{"compound": "LuP2O2N3", "space_group": "P21/c", "method": "DFT-r2SCAN", "shear modulus [GPa]": 62, "Young's modulus [GPa]": 161}
{"compound": "Si4N5", "space_group": "C2/m", "method": "DFT-r2SCAN", "volume [Å³ per atom]": 11}
{"compound": "CsSeS", "space_group": "P-1", "method": "r2SCAN+rVV10", "Debye mean of the sound speeds [km/s]": 1.22, "highest sound speed in any direction [km/s]": 2.71, "lowest sound speed in any direction [km/s]": 0.72, "acoustic impedance of a polycrystal [MRayl]": 8.9, "least lattice thermal conductivity at 300 K by Cahill's model [W/(m K)]": 0.23}
{"compound": "Ca3SnSe4", "space_group": "Cmmm", "method": "DFT-HSE06", "volume [Å³ per atom]": 27}
{"compound": "HfTiO4", "space_group": "Pca21", "method": "DFT-r2SCAN", "depth of the self-trapped hole's level [eV]": 1.64, "hole self-trapping energy [eV]": 0.61}
{"compound": "Ni2MoO6", "space_group": "Pbcn", "method": "r2SCAN+U", "remark": "the magnetic order is undecided", "largest atomic moment [μB]": 1.61, "magnetisation [T]": 0.00, "lead of parallel spins over the best other order [meV per magnetic atom]": 0.0}
{"compound": "La6Pd7Se3", "space_group": "P4/mmm", "method": "DFT-r2SCAN", "magnetic moment [μB per atom]": 0.0}
{"compound": "ZnIn2GeN4", "space_group": "Pna21", "method": "DFT-r2SCAN", "magnetic moment [μB per atom]": 0.0}
{"compound": "Y5Zr3N8", "space_group": "R-3m", "method": "r2SCAN+rVV10", "volume [Å³ per atom]": 13}
{"compound": "Ru2SnTe", "space_group": "Pmn21", "system": "(101) surface", "method": "DFT-r2SCAN", "remark": "on the Te side of (101), next to Ru", "energy of H2's fragments side by side in r2SCAN [eV]": -0.73}
{"compound": "YAc8Sc7O24(101) surface", "space_group": "P-1", "method": "DFT-r2SCAN", "surface energy [J/m²]": 1.3}
{"compound": "La2Si3O9", "space_group": "P63/m", "method": "a calculation of Ce³⁺'s light (r2SCAN+U ΔSCF and a learned potential's force constants)", "width of each of Ce³⁺'s two emission bands at 300 K [meV]": 425}
{"compound": "Sc3Ti4WN8", "space_group": "R-3m", "system": "no spin", "method": "DFT-r2SCAN", "density [g/cm³]": 6.39, "cohesive energy [eV/atom]": 6.62, "states at Fermi level [per eV per atom]": 0.385}
{"compound": "HgSc2HfS6", "space_group": "C2/m", "method": "the study of doping limits (r2SCAN, against HSE06's band edges)", "p-type doping limit above the valence-band top [eV]": 0.92, "n-type doping limit below the conduction-band bottom [eV]": 0.88, "lower doping limit [eV]": 0.88}
{"compound": "Mg6MnO8", "space_group": "Cmcm", "method": "DFT-HSE06", "largest atomic moment [μB]": 2.64, "magnetisation [T]": 0.00, "lead of parallel spins over the best other order [meV per magnetic atom]": -1}
{"compound": "Cr2GeSb4O13", "space_group": "P-1", "method": "r2SCAN+U", "density [g/cm³]": 6.15}
{"compound": "TaRh3Al2(102) surface", "space_group": "P4/mmm", "method": "DFT-r2SCAN", "work function [eV]": 4.6}
{"compound": "Ba2B2O5", "space_group": "P21", "method": "DFT-r2SCAN", "magnetic moment [μB per atom]": 0.0}
{"compound": "Cd2TeS", "space_group": "P3m1", "method": "r2SCAN+rVV10", "bulk modulus [GPa]": 50}
{"compound": "Rb2NaGdH6", "space_group": "Fm-3m", "method": "an estimate of Ce³⁺'s light (r2SCAN+U ΔSCF and a learned potential's force constants)", "estimated Stokes shift of Ce³⁺ [eV]": 0.22, "estimated width of each of Ce³⁺'s two emission bands at 300 K [meV]": 301}
{"compound": "Na2Ca11Mg21Pt2O36", "space_group": "Cm", "method": "PBE0", "magnetic moment [μB per atom]": 0.0}
{"compound": "LiAgAlBS4", "space_group": "I-4", "system": "P on S's site", "method": "the study of a defect (r2SCAN, against HSE06's band edges)", "defect's formation energy in mid-gap, under the growth that favours it [eV]": 2.07}
{"compound": "Be2Ga2Al4O11", "space_group": "C2/c", "method": "DFT-r2SCAN", "bulk modulus [GPa]": 196}
{"compound": "KLaVO4(001) surface", "space_group": "P4/nmm", "method": "DFT-r2SCAN", "surface energy [J/m²]": 0.2}